DFT results

compound; space group; system; method; result
hexagonal InZrAg; P6_3/mmc, hexagonal; lattice fixed to that of MgZrAg; r2SCAN; "mean NN distance 2.833 Å; mean distance between the indium site and the 11 closest atoms 3.013 Å"
C16 Zr2Ni; -; +2.25% strain along the [110] axis, no transverse cell relaxation; r2SCAN; "mean NN distance 2.723 Å; shortest Zr–neighbor distance in the first coordination shell 2.759 Å; longest Zr–neighbour distance in the first coordination sphere 3.495 Å"
HfB; Pnma; on the lattice of TiB; r2SCAN; "mean NN distance 2.083 Å; mean distance between the hafnium site and the 7 closest atoms 2.388 Å"
In3GaAlAs5; Imm2; on the lattice of In3GaAlP5; r2SCAN; "mean NN distance 2.452 Å; mean distance between the arsenic site and the 4 closest atoms 2.482 Å"
monoclinic BiAlO3; Cm, monoclinic; lattice fixed to that of BiGaO3; HSE06; "mean NN distance 1.919 Å; mean distance between the aluminum site and the 5 closest atoms 1.909 Å"
Pb2Ge3C; Cm; on the lattice of Sn2Ge3C; r2SCAN; "mean NN distance 2.214 Å; average first-shell bond length around the Pb site 2.309 Å"
monoclinic K2Li2Cd2Se3S; C2, monoclinic; lattice fixed to that of Rb2Li2Cd2Se3S; r2SCAN; "mean NN distance 2.801 Å; mean distance between the potassium site and the 20 closest atoms 3.994 Å"
tetragonal AgCd2AlTe4; I-42m, tetragonal; (001) plane strained biaxially by +3%, remaining dimensions unchanged; HSE06; "mean NN distance 2.755 Å; shortest Cd–neighbor distance in the first coordination shell 2.892 Å; longest Cd–neighbour distance in the first coordination sphere 2.892 Å"
Fe4Al3; I4/mmm; +4.5% uniaxial strain along [001], other dimensions held; r2SCAN; "mean NN distance 2.522 Å; shortest Fe–neighbor distance in the first coordination shell 2.477 Å; longest Fe–neighbour distance in the first coordination sphere 3.266 Å"
tetragonal CuBSe2; I-42d, tetragonal; lattice fixed to that of CuBS2; PBEsol; "mean NN distance 2.023 Å; mean distance between the selenium site and the 2 closest atoms 1.959 Å"
Al3PAsSb; Cm; +6.75% shear strain between [010] and [001]; HSE06; "mean NN distance 2.437 Å; shortest Al–neighbor distance in the first coordination shell 2.365 Å; longest Al–neighbour distance in the first coordination sphere 2.639 Å"
tetragonal FePtCu2; P4mm, tetragonal; lattice fixed to that of FeNiCu2; r2SCAN; "mean NN distance 2.463 Å; mean distance between the platinum site and the 12 closest atoms 2.571 Å"